Computed values

We ran r²SCAN on HSE06 geometries on a substitutional B impurity at the Si site neighboring a substitutional C impurity at the N site in beta-Si3N4 (charge -1, spin 1/2, on the N site with 3 Si at a mean 1.73 Å, about Cs symmetry, nucleus: N with 1 B at 1.62 Å and 2 Si at 1.71 to 1.72 Å, 2.65 Å from the atom with the most spin, mean of 2 alike) (remark: in a test radical the isotropic part was over 25% off the all-electron value) and found that its isotropic part of the nitrogen-14 hyperfine tensor is 7.82 MHz and its axial part b of the ¹⁴N hyperfine interaction (A∥ = a_iso + 2b) is 1.23 MHz.